Calculations on the gas-phase dissociative electron attachment e⁻ + P(OH)(OiPr)2 → P(OiPr)2 + OH⁻ with B2GP-PLYP-D3(BJ)//ωB97X-D3(BJ) (remark: not checked against measurements) yield a thermochemical threshold energy at 0 K of 2.64 eV.

Calculations on the gas-phase dissociative electron attachment e⁻ + CoCp(CO)(thf) → Co(CO)(thf)⁻ (as loosely held pieces) + Cp (thf: tetrahydrofuran) with r²SCAN-D4//ωB97X-D3(BJ) (remark: not checked against measurements; a ground state's spin is unsure) yield a thermochemical threshold energy at 0 K of 3.05 eV.

Calculations on the gas-phase ion-pair formation e⁻ + GeH(NMe2)2 → GeH(NMe2)⁻ + NMe2⁺ (rearranged) + e⁻ with CCSD(T)//ωB97X-D3(BJ) (remark: not checked against measurements) yield a thermochemical threshold energy at 0 K of 6.78 eV.

With ωB97M-V//ωB97X-D3(BJ), we obtain for the gas-phase dissociative ionization e⁻ + SeCl(NHtBu) → SeCl + NHtBu⁺ (rearranged) + 2 e⁻ (remark: not checked against measurements) a thermochemical threshold energy at 0 K of 7.42 eV.

With r²SCAN-D4//ωB97X-D3(BJ), we obtain for the gas-phase dissociative electron attachment e⁻ + BMe3(PMe3) → BMe2(PMe3) + CH3⁻ (remark: not checked against measurements) a thermochemical threshold energy at 0 K of 3.36 eV.